Mo1 S2 Se2 Te2 W2 (No. 8) by HSE06+D3 => mean atomic volume 20.9 Å3/atom
Bi1 Ca1 Na3 Sb2 Sr2 (No. 38), (010) face, 13.9-Å-thick slab by r2SCAN (remark: doubtful: it includes the strain energy of another functional's geometry) => E_surf 0.67 J m-2